Q: What does TASK give for Al5N2PAs2 (R3m)?
A: The hole effective mass (harmonic mean over directions) is 0.343 m_0.

Q: What does MGGAC give for Sc3Y2N5 (I4/mmm)?
A: The hole effective mass (harmonic mean over directions) is 0.361 m_0.

Q: What does r2SCAN meta-GGA give for Sb4SiSnZn2 (I-4)?
A: The hole effective mass (harmonic mean over directions) is 0.088 m_0 and the maximum zone-centre phonon frequency ω_max of the modelled cell is 325.7 cm-1.

Task: estimate the rMGGAC result for KPbIrH6 (P3m1).
Answer: hole effective mass (harmonic mean over directions) 1.824 m_0

Task: estimate the DFT (PBEsol) result for Au2GeHgS2Te2 (C2) (remark: doubtful).
Answer: hole effective mass (harmonic mean over directions) 0.699 m_0

Task: estimate the DFT (PBEsol) result for Al4GeSb2Te (I-42m).
Answer: hole effective mass (harmonic mean over directions) 0.185 m_0, G_VRH 28.72 GPa, aggregate Young's modulus Y (VRH) 73.08 GPa, second-order elastic constant C11 79.56 GPa, second-order elastic constant C12 40.52 GPa and second-order elastic constant C13 40.16 GPa

Task: estimate the optB88-vdW result for Pb3Se5Zn2 (R3m).
Answer: hole effective mass (harmonic mean over directions) 0.551 m_0

Q: What does DFT-LDA give for Mg2ZrS3O (Cm)?
A: The hole effective mass (harmonic mean over directions) is 0.566 m_0.

Q: What does r2SCAN-L give for O4PtSi (I41md)?
A: The hole effective mass (harmonic mean over directions) is 1.712 m_0.

Q: What does r2SCAN meta-GGA give for AlBa2O6V (Fm-3m) (remark: doubtful)?
A: The hole effective mass (harmonic mean over directions) is 1.274 m_0.

Task: estimate the r2SCAN meta-GGA result for HgCd3Se2Te2 (Amm2).
Answer: hole effective mass (harmonic mean over directions) 0.129 m_0

Task: estimate the r2SCAN+rVV10 result for Pt2Se6Sn (C2/m).
Answer: hole effective mass (harmonic mean over directions) 0.490 m_0, G_VRH 24.15 GPa, aggregate Young's modulus Y (VRH) 60.73 GPa and Poisson's ratio (Voigt–Reuss–Hill average) 0.257